DFT results

1. C₂TaZr (R3̄m): r²SCAN shear strain at the peak stress 25 %, ideal shear strength of the (001) planes along a 36.0 GPa
2. B₂HfV₂ (I4/mmm): r²SCAN shear strain at the peak stress 25 %, ideal shear strength of the (001) planes along a 30.5 GPa